single Co adatom on Ir(111) covered by one pseudomorphic Rh layer by r2SCAN+rVV10 (remark: not checked against measurements; the added element's arrangement is assumed) → ΔE_hop, easy direction 0.152 eV
single Mn atom adsorbed on the Cu(100) surface at a biaxial tensile strain of 3% by RPBE (remark: not checked against measurements) → ΔE_hop, easy direction 0.469 eV, surface exchange barrier 0.459 eV
atomic Pb on a single SnS2 sheet (1T polytype, isolated adatom) by DFT (PBEsol) (remark: the same calculation in r2SCAN+rVV10 missed its lab check on barriers) → ΔE_hop, easy direction 0.319 eV
Al_1/α-Al2O3(0001) (adatom on the bare support) by HSE06//r2SCAN+rVV10 (remark: the same calculation in r2SCAN+rVV10 missed its lab check on barriers) → ΔE_hop, easy direction 0.817 eV